We ran DFT (PBEsol) on tetragonal Ca2ScAg4Ge3 (#115) and found that its elastic constant C33 is 118.9 GPa, its elastic constant C44 is 28.81 GPa, its Poisson's ratio (Hill average) is 0.338, its longitudinal speed of sound in a polycrystal is 4.170 km/s, its transverse speed of sound in a polycrystal is 2.065 km/s and its elastic Debye temperature is 251.9 K.
We ran r2SCAN meta-GGA on tetragonal AgNi2SbTe4 (#121) and found that its elastic constant C33 is 67.41 GPa, its elastic constant C44 is 9.54 GPa, its Poisson's ratio (Hill average) is 0.418, its longitudinal speed of sound in a polycrystal is 3.275 km/s, its transverse speed of sound in a polycrystal is 1.231 km/s and its elastic Debye temperature is 136.8 K.
We ran r2SCAN meta-GGA on hexagonal HfScAl (#194) and found that its elastic constant C33 is 168.4 GPa, its elastic constant C44 is 55.88 GPa, its Poisson's ratio (Hill average) is 0.298, its longitudinal speed of sound in a polycrystal is 4.728 km/s, its transverse speed of sound in a polycrystal is 2.535 km/s and its elastic Debye temperature is 308.8 K.
When rhombohedral Cd2Zn2STe3 (#160) is calculated with HSE06 hybrid DFT, the elastic constant C33 is 88.84 GPa, the elastic constant C44 is 16.91 GPa, the Poisson's ratio (Hill average) is 0.332, the longitudinal speed of sound in a polycrystal is 3.559 km/s, the transverse speed of sound in a polycrystal is 1.785 km/s and the elastic Debye temperature is 192.5 K.
When LaTiNbO6 (P-31c) is calculated with r2SCAN meta-GGA, the elastic constant C33 is 170.5 GPa, the elastic constant C44 is 53.06 GPa, the Poisson's ratio (Hill average) is 0.333, the longitudinal speed of sound in a polycrystal is 6.587 km/s, the transverse speed of sound in a polycrystal is 3.298 km/s and the elastic Debye temperature is 462.4 K.
Experimentally, unstrained CdSe (P63mc) has a Poisson's ratio of 0.37. We ran HSE06+D3 on CdSe (R-3m) (on the lattice of CdTe) and found that its elastic constant C33 is 3.26 GPa, its elastic constant C44 is 1.27 GPa and its Poisson's ratio (Hill average) is 0.213.
We ran r2SCAN meta-GGA on tetragonal CuTaF6 (#132) and found that its elastic constant C33 is 70.73 GPa, its elastic constant C44 is 7.64 GPa, its Poisson's ratio (Hill average) is 0.406, its longitudinal speed of sound in a polycrystal is 3.395 km/s, its transverse speed of sound in a polycrystal is 1.348 km/s and its elastic Debye temperature is 195.4 K.
When CaInCl3 (R3m) is calculated with HSE06 hybrid DFT, the elastic constant C33 is 27.59 GPa, the elastic constant C44 is 13.81 GPa, the Poisson's ratio (Hill average) is 0.289, the longitudinal speed of sound in a polycrystal is 3.566 km/s, the transverse speed of sound in a polycrystal is 1.942 km/s and the elastic Debye temperature is 202.6 K.
We ran r2SCAN meta-GGA on trigonal BaSrSe2O8 (#164) (at the lattice parameters of BaSrS2O8) and found that its elastic constant C33 is 111.5 GPa, its elastic constant C44 is 27.07 GPa, its Poisson's ratio (Hill average) is 0.392, its longitudinal speed of sound in a polycrystal is 4.946 km/s, its transverse speed of sound in a polycrystal is 2.083 km/s and its elastic Debye temperature is 273.2 K.
When PbSe (Fm-3m) is measured, the Poisson's ratio is 0.27 (polycrystal). We ran BEEF-vdW on hexagonal PbSe (#186) (remark: doubtful: it relaxed to a cell whose proportions differ from the given one's by over 8%) and found that its elastic constant C33 is 9.54 GPa, its elastic constant C44 is 3.50 GPa and its Poisson's ratio (Hill average) is 0.272.
When rhombohedral Sc4CoAg2Ga (#166) is calculated with DFT (PBEsol), the elastic constant C33 is 174.2 GPa, the elastic constant C44 is 35.41 GPa, the Poisson's ratio (Hill average) is 0.336, the longitudinal speed of sound in a polycrystal is 4.929 km/s, the transverse speed of sound in a polycrystal is 2.451 km/s and the elastic Debye temperature is 313.2 K.
We ran r2SCAN meta-GGA on tetragonal Mg2SSe (#122) and found that its elastic constant C33 is 69.74 GPa, its elastic constant C44 is 29.31 GPa, its Poisson's ratio (Hill average) is 0.342, its longitudinal speed of sound in a polycrystal is 5.471 km/s, its transverse speed of sound in a polycrystal is 2.680 km/s and its elastic Debye temperature is 309.4 K.
When tetragonal Zr3Te (#82) is calculated with DFT (PBEsol), the elastic constant C33 is 197.1 GPa, the elastic constant C44 is 38.26 GPa, the Poisson's ratio (Hill average) is 0.336, the longitudinal speed of sound in a polycrystal is 4.792 km/s, the transverse speed of sound in a polycrystal is 2.384 km/s and the elastic Debye temperature is 283.5 K.
When tetragonal Hf2Cu2GeSiSb2 (#115) is calculated with r2SCAN meta-GGA, the elastic constant C33 is 129.9 GPa, the elastic constant C44 is 54.86 GPa, the Poisson's ratio (Hill average) is 0.290, the longitudinal speed of sound in a polycrystal is 4.398 km/s, the transverse speed of sound in a polycrystal is 2.393 km/s and the elastic Debye temperature is 301.6 K.
We ran DFT (PBEsol) on KBa2O6Br (R-3) and found that its elastic constant C33 is 126.6 GPa, its elastic constant C44 is 42.87 GPa, its median energy of the optical transitions is 8.596 eV, its Poisson's ratio (Hill average) is 0.366, its longitudinal speed of sound in a polycrystal is 4.479 km/s and its transverse speed of sound in a polycrystal is 2.060 km/s.
When rhombohedral CsRb3Gd4O8 (#166) is calculated with HSE12, the elastic constant C33 is 142.7 GPa, the elastic constant C44 is 27.66 GPa, the largest spin moment on one atom is 6.954 μB, the Poisson's ratio (Hill average) is 0.266, the longitudinal speed of sound in a polycrystal is 4.684 km/s and the transverse speed of sound in a polycrystal is 2.646 km/s.